Simulation summary

We ran r2SCAN on CaBiTe2Br [C2/m, #12] and found that its reciprocal of the direction-averaged inverse hole effective mass is 1.761 m_e.
When CaHgBr2 [R-3m, #166] is calculated with LDA (remark: doubtful: it relaxed to a cell whose proportions differ from the given one's by over 8%), the reciprocal of the direction-averaged inverse hole effective mass is 1.213 m_e, the elastic stiffness coefficient c11 is 25.40 GPa, the elastic stiffness coefficient c12 is 6.28 GPa, the elastic stiffness coefficient c13 is 4.40 GPa and the elastic stiffness coefficient c33 is 25.36 GPa.
When K4CuAgSbBi [Cm] is calculated with r2SCAN, the reciprocal of the direction-averaged inverse hole effective mass is 1.394 m_e, the VRH shear modulus G is 9.02 GPa, the aggregate Young's modulus Y (VRH) is 23.32 GPa, the alloy formation enthalpy from the Amm2 parent compounds K4Cu2SbBi and K4Ag2SbBi is 1.974 meV/atom, the polycrystalline Poisson's ratio ν (Hill average) is 0.293 and the polycrystalline longitudinal sound velocity is 2.773 km s⁻¹.
When Sn2ZnO3 [Pmmn] is calculated with SOGGA, the reciprocal of the direction-averaged inverse hole effective mass is 0.568 m_e.
When MgZnSi2P4 [I-4] is calculated with HSE06, the reciprocal of the direction-averaged inverse hole effective mass is 0.333 m_e.
We ran EV93 on BeCd2Te3 [Cmc21, #36] and found that its reciprocal of the direction-averaged inverse hole effective mass is 0.325 m_e.
We ran LDA on TlAlPo2 [I4/mcm] (remark: doubtful: the gap is so narrow that the bands may be inverted) and found that its reciprocal of the direction-averaged inverse hole effective mass is 0.482 m_e.
When Yb6O6Se2S [P-31m] is calculated with PBEsol, the reciprocal of the direction-averaged inverse hole effective mass is 0.642 m_e, the VRH shear modulus G is 74.89 GPa, the aggregate Young's modulus Y (VRH) is 189.4 GPa, the highest zone-center phonon frequency of the computed cell is 525.2 cm⁻¹, the median ħω of optical transitions is 7.075 eV and the alloy formation enthalpy from the P-3m1 parent compounds Yb2O2Se and Yb2O2S is 4.956 meV/atom.
We ran r2SCAN+D3(BJ)-ATM+SOC on a sheet of Mo3S2Se3Te [Cm] (1 layer) and found that its reciprocal of the direction-averaged inverse hole effective mass is 0.614 m_e.
We ran LDA on a 2D sheet of CaOBr [C2/m, #12] (1-layer-thick film) and found that its reciprocal of the direction-averaged inverse hole effective mass is 0.825 m_e.
We ran LDA on ScIn2AlGaN5 [Cm] (remark: doubtful) and found that its reciprocal of the direction-averaged inverse hole effective mass is 0.627 m_e.
We ran PBEsol on Rb2NbO3F [I4mm, #107] and found that its reciprocal of the direction-averaged inverse hole effective mass is 1.649 m_e.
We ran r2SCAN on K2SCl6 [C2/m, #12] (remark: doubtful) and found that its reciprocal of the direction-averaged inverse hole effective mass is 1.907 m_e.
We ran r2SCAN on ScAgHfS4 [Imma, #74] and found that its reciprocal of the direction-averaged inverse hole effective mass is 0.407 m_e.
When YAl2InN4 [P2/m, #10] is calculated with WC, the reciprocal of the direction-averaged inverse hole effective mass is 0.550 m_e.
We ran N12 on ordered Cd0.2Zn0.8O [I-4, #82] and found that its reciprocal of the direction-averaged inverse hole effective mass is 0.432 m_e and its median ħω of optical transitions is 6.014 eV.